Calculated properties

Ca4Ta2O9 in P21/c, Li on Ca's site, site 4e at 0.38 0.02 0.07, in the growth that favours it most / r²SCAN with HSE06 band edges (remark: further charges may be stable) / formation energy with Fermi level in mid gap: -0.01 eV
NaSn₂(PO₄)₃ in R3̄c, rhombohedral, point defect Naᵢ, in the growth that favours it most / r²SCAN with HSE06 band edges / formation energy with Fermi level in mid gap: -0.32 eV
SrHg₂O₂Cl₂ in P2₁/c, monoclinic, point defect Li_Sr, in equilibrium with the phases into which the crystal would decompose / r²SCAN with HSE06 band edges (remark: further charges may be stable) / formation energy with Fermi level in mid gap: 1.65 eV
FeAs2 in Pnnm, Se on As's site, in the growth that favours it most / r²SCAN with HSE06 band edges / formation energy with Fermi level in mid gap: 0.25 eV
CuPt-ordered In₂AsP, point defect Asᵢ, in the growth that favours it most / r²SCAN+rVV10 with HSE06 band edges (remark: further charges may be stable) / formation energy with Fermi level in mid gap: 2.93 eV
Cu₂HgO₄ (copper mercury oxide) in I4₁/a, tetragonal, point defect V_O, in equilibrium with the phases into which the crystal would decompose / r²SCAN with HSE06 band edges (remark: further charges may be stable) / formation energy with Fermi level in mid gap: 1.14 eV
Ba₂LaTaO₆ (barium lanthanum tantalum oxide) in C2/m, monoclinic, point defect Zr_La, in the growth that favours it most / r²SCAN with HSE06 band edges (remark: further charges may be stable) / formation energy with Fermi level in mid gap: -1.37 eV
HgZnS₂ (mercury zinc sulfide) in Cm, monoclinic, point defect Hg_Zn, site 2a at 0.49 0 0.48, in the growth that favours it most / r²SCAN with HSE06 band edges / formation energy with Fermi level in mid gap: 0.13 eV
orthorhombic GeS in Pnma, P on S's site, in the growth that favours it most / r²SCAN+rVV10 with HSE06 band edges / formation energy with Fermi level in mid gap: 0.53 eV
HgCdO₂ (mercury cadmium oxide) in C2/m, monoclinic, point defect Cdᵢ, in equilibrium with the phases into which the crystal would decompose / r²SCAN with HSE06 band edges (remark: further charges may be stable; The perfect crystal gains by a distortion that a defect or a carrier set off in the larger supercell, so it is probably unstable at 0 K, and these numbers are for the undistorted form) / formation energy with Fermi level in mid gap: 2.69 eV
CuGa₂AsS₂ in I4̄m2, tetragonal, point defect N_S, in the growth that favours it most / r²SCAN with HSE06 band edges (remark: further charges may be stable) / formation energy with Fermi level in mid gap: 2.27 eV
BaSr₃O₄ (barium strontium oxide) in Cmmm, orthorhombic, point defect Srᵢ, in the growth that favours it most / r²SCAN with HSE06 band edges (remark: further charges may be stable) / formation energy with Fermi level in mid gap: 2.35 eV
Na2PbI4 in Cmmm, I vacancy, site 4g at 0.24 0 0, in the growth that favours it most / r²SCAN+rVV10 with HSE06 band edges (remark: further charges may be stable) / formation energy with Fermi level in mid gap: 1.16 eV
monoclinic Y2O3 in C2/m, interstitial H, in the growth that favours it most / r²SCAN with HSE06 band edges / formation energy with Fermi level in mid gap: 1.14 eV
tungsten(VI) oxide (WO₃) in P2₁/c, monoclinic, point defect Hᵢ, in the growth that favours it most / r²SCAN with HSE06 band edges / formation energy with Fermi level in mid gap: -0.97 eV
tetragonal potassium hydrogen difluoride, point defect V_F, in the growth that favours it most / r²SCAN with HSE06 band edges / formation energy with Fermi level in mid gap: 0.71 eV